Formula; Symmetry; Theory; Result
TbCuSb2; P4/nmm; r²SCAN; "interband ε2 (0.5 eV) 21; interband ε2 (0.75 eV) 19; interband ε2 (1 eV) 18; interband ε2 (1.25 eV) 15; interband ε2 (1.5 eV) 16; interband ε2 (2 eV) 16"
Ti2InS; R3m; r²SCAN; "interband ε2 (3 eV) 13; interband ε2 (5 eV) 9.4"
Ir2Zn5Ga; Immm, orthorhombic; r²SCAN; "interband ε2 (0.5 eV) 31; interband ε2 (0.75 eV) 29; interband ε2 (1 eV) 26; interband ε2 (1.25 eV) 30; interband ε2 (1.5 eV) 23; interband ε2 (2 eV) 14"
La2Au6In; P-3m1, trigonal; r²SCAN; "interband ε2 (0.5 eV) 108; interband ε2 (0.75 eV) 52; interband ε2 (1 eV) 38; interband ε2 (1.25 eV) 26; interband ε2 (1.5 eV) 21; interband ε2 (2 eV) 17"
TbH2; Fm-3m; r²SCAN; "interband ε2 (3 eV) 7.5; interband ε2 (5 eV) 4.8"
PdInGa4; I4/mcm, tetragonal; r²SCAN; "interband ε2 (0.5 eV) 76; interband ε2 (0.75 eV) 74; interband ε2 (1 eV) 81; interband ε2 (1.25 eV) 63; interband ε2 (1.5 eV) 56; interband ε2 (2 eV) 32"
NbVMoRu; F-43m; r²SCAN; "interband ε2 (0.5 eV) 102; interband ε2 (0.75 eV) 73; interband ε2 (1 eV) 67; interband ε2 (1.25 eV) 92; interband ε2 (1.5 eV) 48; interband ε2 (2 eV) 34"
CaRh2Sn2; I4/mmm; r²SCAN; "interband ε2 (0.5 eV) 37; interband ε2 (0.75 eV) 25; interband ε2 (1 eV) 22; interband ε2 (1.25 eV) 23; interband ε2 (1.5 eV) 22; interband ε2 (2 eV) 14"
Li3Mg4Cu; P4/mmm; r²SCAN; "interband ε2 (3 eV) 5.7; interband ε2 (5 eV) 1.3"
Y6In2ON; Fm-3m, cubic; r²SCAN; "interband ε2 (3 eV) 8.9; interband ε2 (5 eV) 6.5"
Ca5Ag4; C2/m; r²SCAN; "interband ε2 (3 eV) 2.7; interband ε2 (5 eV) 2.7"
ScMg3Pd4; P4/mmm; r²SCAN; "interband ε2 (3 eV) 9.7; interband ε2 (5 eV) 5.1"
Ca2Ni4AlSi3; P-4m2, tetragonal; r²SCAN; "interband ε2 (0.5 eV) 97; interband ε2 (0.75 eV) 49; interband ε2 (1 eV) 28; interband ε2 (1.25 eV) 20; interband ε2 (1.5 eV) 14; interband ε2 (2 eV) 11"
BaPdSb; I41md; r²SCAN+rVV10; "interband ε2 (3 eV) 6.3; interband ε2 (5 eV) 5.8"
Pa2CoC2; I4/mmm, tetragonal; r²SCAN; "interband ε2 (0.5 eV) 32; interband ε2 (0.75 eV) 24; interband ε2 (1 eV) 26; interband ε2 (1.25 eV) 18; interband ε2 (1.5 eV) 17; interband ε2 (2 eV) 18"
BaTiTe3; C2221, orthorhombic; r²SCAN+rVV10; "interband ε2 (0.5 eV) 4.6; interband ε2 (0.75 eV) 4.7; interband ε2 (1 eV) 8.1; interband ε2 (1.25 eV) 12; interband ε2 (1.5 eV) 13; interband ε2 (2 eV) 9.0"